- bond scission in adsorbed SiBr2I yielding SiBrI* + Br* on the Si/Ti-terminated (131) plane of the C54 polymorph of TiSi2 (Miller indices for a < b < c): harmonic transition-state theory on optB88-vdW//rev-vdW-DF2 (remark: the same calculation in rev-vdW-DF2 missed its lab check on barriers) log10 of the forward rate constant in s⁻¹ at 200 °C 11.2, log10 of the forward rate constant in s⁻¹ at 300 °C 11.4, log10 of the forward rate constant in s⁻¹ at 400 °C 11.6
- reaction SiH4* + Cl* → SiH3* + HCl* on Si-terminated CoSi2(111) precovered with 9.9 Cl per nm², cell cross-section 1.12 nm^2: harmonic transition-state theory on RPBE//rev-vdW-DF2 (remark: the surface itself rearranges; the layer rearranges into a lower form than its reference; the layer has a lower arrangement that the search missed; the barrier may be too high, as the path starts above the reactants' lowest state; the layer rearranges into a higher form than its reference, and a lower one may exist; may include a further rebuilding of the surface) base-10 logarithm of the per-site forward rate constant in s⁻¹ at 200 °C and unit coverages -24.7, base-10 logarithm of the per-site forward rate constant in s⁻¹ at 300 °C and unit coverages -18.6, base-10 logarithm of the per-site forward rate constant in s⁻¹ at 400 °C and unit coverages -14.3
- NiCl2* dissociation to NiCl* + Cl* over Si-precovered, Si-terminated NiSi2(111) (15.6 adatoms/nm²), cell cross-section 1.15 nm^2: harmonic transition-state theory on RPBE//rev-vdW-DF2 (remark: an adsorbed state may be short-lived; it may split as it lands) log10 of the forward rate constant in s⁻¹ at 200 °C 12.2, log10 of the forward rate constant in s⁻¹ at 300 °C 12.2, log10 of the forward rate constant in s⁻¹ at 400 °C 12.2
- reaction Al(CH3CH(CH2)CH3)3* → Al(CH3CH(CH2)CH3)2* + CH3CH(CH2)CH3* on Al/Ni-terminated NiAl(110) precovered with 1.8 dmap per nm², 1.64 nm² cell, dmap: 1-dimethylamino-2-propoxide: harmonic transition-state theory on optB88-vdW//rev-vdW-DF2 (remark: the same calculation in rev-vdW-DF2 missed its lab check on clean surfaces' barriers; the layer rearranges into a higher form than its reference, and a lower one may exist; the search may have missed a lower arrangement of the layer; may be too fast, as any rise to the separated fragments isn't counted) log10 of the forward rate constant in s⁻¹ at 200 °C 4.1, log10 of the forward rate constant in s⁻¹ at 300 °C 5.2, log10 of the forward rate constant in s⁻¹ at 400 °C 6.0
- reaction Pt(CH2CHCH2)2* → Pt(CH2CHCH2)(CH2CHCH)* + H* on Si-terminated PtSi(011) (axes b < a < c) precovered with 3.8 CH3 per nm², cell cross-section 1.58 nm^2: harmonic transition-state theory on rev-vdW-DF2 (remark: this method missed its lab check on clean surfaces' barriers; the layer rearranges into a higher form than its reference, and a lower one may exist; the barrier may be too high, as the path starts above the reactants' lowest state; the barrier may be too low, as DFT didn't follow the whole path; may be too fast, as any rise to the separated fragments isn't counted) log10 of the forward rate constant in s⁻¹ at 200 °C -0.1, log10 of the forward rate constant in s⁻¹ at 300 °C 2.3, log10 of the forward rate constant in s⁻¹ at 400 °C 3.9
- Langmuir–Hinshelwood step RhCl(PF3)2* + BH2* → Rh(PF3)2* + BH2Cl* on Rh(211): harmonic transition-state theory on rev-vdW-DF2 (remark: this method missed its lab check on barriers; a bond is so stretched that an adsorbate may be little more than its pieces; the barrier may be far too high, as the path may not begin at the reactant's lowest pose; the path may not begin at the reactant's pose; no saddle, as the path falls straight to the products) base-10 logarithm of the per-site forward rate constant in s⁻¹ at 200 °C and unit coverages 3.0, base-10 logarithm of the per-site forward rate constant in s⁻¹ at 300 °C and unit coverages 4.6, base-10 logarithm of the per-site forward rate constant in s⁻¹ at 400 °C and unit coverages 5.7
- reaction Ru(EtCp)2* → Ru(cyclo[C(CH2CH3)CCHCHCH])(EtCp)* + H* on Ru(10-15) precovered with 5.9 O per nm², cell cross-section 1.69 nm^2: harmonic transition-state theory on r2SCAN+rVV10//rev-vdW-DF2 (remark: the same calculation in rev-vdW-DF2 missed its lab check on clean surfaces' barriers; the layer rearranges into a higher form than its reference, and a lower one may exist; an adsorbate's ring lies on the surface, and has nearly left its metal; an adsorbed state may be short-lived; the search may have missed a lower arrangement of the layer; may be too fast, as any rise to the separated fragments isn't counted) log10 of the forward rate constant in s⁻¹ at 200 °C 5.5, log10 of the forward rate constant in s⁻¹ at 300 °C 6.9, log10 of the forward rate constant in s⁻¹ at 400 °C 7.9
- AlH2(CH3)* → AlH(CH3)* + H* on Al/Cu-terminated η2-CuAl(001) (axes b < c < a): harmonic transition-state theory on optB88-vdW//rev-vdW-DF2 (remark: the same calculation in rev-vdW-DF2 missed its lab check on barriers) log10 of the forward rate constant in s⁻¹ at 200 °C 7.0, log10 of the forward rate constant in s⁻¹ at 300 °C 8.2, log10 of the forward rate constant in s⁻¹ at 400 °C 9.0, log10(k_rev/s⁻¹) at 300 °C, per site at unit coverages 8.4, log10 of the reaction probability per gas-surface collision at 300 °C 0.0
- SiF4* → SiF3* + F* on Ru/Si-terminated CsCl-type RuSi(110) with 14.4 Si/nm² preadsorbed, cell cross-section 0.97 nm^2: harmonic transition-state theory on optB88-vdW//rev-vdW-DF2 (remark: the same calculation in rev-vdW-DF2 missed its lab check on clean surfaces' barriers) log10 of the forward rate constant in s⁻¹ at 200 °C 1.6, log10 of the forward rate constant in s⁻¹ at 300 °C 3.3, log10 of the forward rate constant in s⁻¹ at 400 °C 4.5, log10 of the reaction probability per gas-surface collision at 300 °C -9.1
- MoO2I2* + B* → MoO2I* + BI* over Mo(110) at an B precoverage of 23.2 per nm², cell cross-section 1.12 nm^2: harmonic transition-state theory on optB88-vdW//rev-vdW-DF2 (remark: the same calculation in rev-vdW-DF2 missed its lab check on clean surfaces' barriers; the path may rise further; only an estimate, as no saddle converged; may be too fast, as any rise to the separated fragments isn't counted) base-10 logarithm of the per-site forward rate constant in s⁻¹ at 200 °C and unit coverages 4.6, base-10 logarithm of the per-site forward rate constant in s⁻¹ at 300 °C and unit coverages 5.9, base-10 logarithm of the per-site forward rate constant in s⁻¹ at 400 °C and unit coverages 6.9
- reaction SiH3CH3* → CH3* + SiH3* on Si-terminated MnP-type RhSi(011) (axes b < a < c) precovered with 8.8 CH3 per nm², cell cross-section 1.58 nm^2: harmonic transition-state theory on optB88-vdW//rev-vdW-DF2 (remark: the same calculation in rev-vdW-DF2 missed its lab check on clean surfaces' barriers; the layer rearranges into a lower form than its reference; the layer has a lower arrangement that the search missed; counts from the reactant's rearranged layer; the top may be too high, as its layer is in a higher form than the reactant's; the search may have missed a lower arrangement of the layer; only an estimate, as no saddle converged) log10 of the forward rate constant in s⁻¹ at 200 °C -25.7, log10 of the forward rate constant in s⁻¹ at 300 °C -19.3, log10 of the forward rate constant in s⁻¹ at 400 °C -14.8
- surface step Si3H8* + I* → SiH3SiH2SiH2* + HI* on Si-terminated tetragonal MoSi2(112) with 5.6 I per nm² already adsorbed, cell cross-section 1.24 nm^2: harmonic transition-state theory on r2SCAN+rVV10//rev-vdW-DF2 (remark: the same calculation in rev-vdW-DF2 missed its lab check on clean surfaces' barriers; the surface itself rearranges; the layer rearranges into a higher form than its reference, and a lower one may exist; the barrier may be far too high, as the path may not begin at the reactant's lowest pose; the search may have missed a lower arrangement of the layer) base-10 logarithm of the per-site forward rate constant in s⁻¹ at 200 °C and unit coverages -2.5, base-10 logarithm of the per-site forward rate constant in s⁻¹ at 300 °C and unit coverages 0.1, base-10 logarithm of the per-site forward rate constant in s⁻¹ at 400 °C and unit coverages 1.9, log10(k_rev/s⁻¹) at 300 °C, per site at unit coverages 4.5